At the r²SCAN+SOC level, the (11-20) surface of ScAuIn (P-6m2) (4.7 Å film) (remark: doubtful: it includes the strain energy of another functional's geometry) shows a surface energy σ of 1.11 J/m2.
According to mBEEF, a (101)-oriented surface of tetragonal ScTi2Ru3 intermetallic (P4/mmm) (11.7 Å thick film) (remark: doubtful: it includes the strain energy of another functional's geometry) has a surface energy σ of 2.64 J/m2.
At the PET-MAD-S 1.6 (machine-learned potential) level, a (010)-oriented surface of orthorhombic MgCd2SSe2 (Imm2) (12.6 Å thick film) shows a surface energy σ of 0.37 J/m2.
At the HSE12 level, a (001)-oriented surface of monoclinic Mg2Pd4Sn3 intermetallic (C2/m) (9.1 Å thick film) (remark: doubtful: it includes the strain energy of another functional's geometry) shows a surface energy σ of 1.01 J/m2.
According to DFT-r2SCAN, the (10-10) surface of TaV2 (P63/mmc) (4.4 Å film) has a surface energy σ of 3.03 J/m2.
According to HSEsol, the (0001) surface of D019 Co3Pt (P63/mmc) (8.2 Å film) (remark: doubtful: it includes the strain energy of another functional's geometry) has a surface energy σ of 1.51 J/m2.
At the r²SCAN+rVV10 level, the (11-20) surface of Ni3C (P6322) (6.8 Å film) (remark: doubtful: it includes the strain energy of another functional's geometry) shows a surface energy σ of 2.80 J/m2.
At the r²SCAN+SOC level, the (100) surface of LaAu2ZnAl (I-4m2) (8.4 Å film) (remark: doubtful: it includes the strain energy of another functional's geometry) shows a surface energy σ of 1.20 J/m2.
At the PET-OMAD-S (machine-learned potential) level, a (100)-oriented surface of tetragonal Ta3Mo intermetallic (I4/mmm) (11.5 Å thick film) shows a surface energy σ of 2.66 J/m2.
At the DFT-r2SCAN level, a (100)-oriented surface of orthorhombic nickel silicide (NiSi) (Pmmn) (4.4 Å thick film) shows a surface energy σ of 1.60 J/m2.
According to DFT-r2SCAN, a (110)-oriented surface of cubic ZrTiMoPd intermetallic (F-43m) (6.8 Å thick film) has a surface energy σ of 2.17 J/m2.
At the EAM (force field) level, a (100)-oriented surface of orthorhombic WPd2 intermetallic (Immm) (4.1 Å thick film) shows a surface energy σ of 2.14 J/m2.
At the DFT-HSE06 level, a (10-10)-oriented surface of Ti2ZnN MAX phase (5.2 Å thick film) (remark: doubtful: it includes the strain energy of another functional's geometry) shows a surface energy σ of 2.15 J/m2.
According to optB86b-vdW, a (110)-oriented surface of cubic AgAt (F-43m) (9.4 Å thick film) (remark: doubtful: it includes the strain energy of another functional's geometry) has a surface energy σ of 0.19 J/m2.
At the DFT-HSE06 level, the (100) surface of Sc4Ge2O (I4/mmm) (6.2 Å film) (remark: doubtful: it includes the strain energy of another functional's geometry) shows a surface energy σ of 1.29 J/m2.
According to DFT-r2SCAN, a (010)-oriented surface of monoclinic lanthanum platinum germanide (La3Pt4Ge2) (C2/m) (4.3 Å thick film) (remark: doubtful: it includes the strain energy of another functional's geometry) has a surface energy σ of 1.12 J/m2.
At the DFT-r2SCAN level, a (11-20)-oriented surface of rhombohedral calcium bismuth sulfide (Ca2BiS) (R-3m) (8.0 Å thick film) shows a surface energy σ of 0.72 J/m2.
At the DFT (LDA) level, a (11-20)-oriented surface of trigonal RbGeVCl6 (P312) (13.0 Å thick film) (remark: doubtful: it includes the strain energy of another functional's geometry) shows a surface energy σ of 0.32 J/m2.
According to EAM (force field), the (100) surface of TaCo4Al3 (I4/mmm) (4.1 Å film) has a surface energy σ of 1.44 J/m2.
At the DFT-HSE06 level, a (001)-oriented surface of orthorhombic LaNiAu2 intermetallic (Cmcm) (3.7 Å thick film) (remark: doubtful: it includes the strain energy of another functional's geometry) shows a surface energy σ of 1.23 J/m2.
At the HSE12 level, a (001)-oriented surface of orthorhombic niobium nickel boride (NbNiB2) (Pnma) (8.1 Å thick film) (remark: doubtful: it includes the strain energy of another functional's geometry) shows a surface energy σ of 3.26 J/m2.
At the DFT-r2SCAN level, a (10-10)-oriented surface of hexagonal yttrium gold aluminum germanide (Y3AuAl3Ge2) (P-62m) (18.1 Å thick film) shows a surface energy σ of 1.02 J/m2.
At the r²SCAN+SOC level, the (010) surface of Sc3GeTe2 (C2/c) (12.0 Å film) (remark: doubtful: it includes the strain energy of another functional's geometry) shows a surface energy σ of 1.38 J/m2.
According to r²SCAN+SOC, a (100)-oriented surface of orthorhombic copper tin telluride (Cu2SnTe3) (Imm2) (6.5 Å thick film) (remark: doubtful: it includes the strain energy of another functional's geometry) has a surface energy σ of 0.36 J/m2.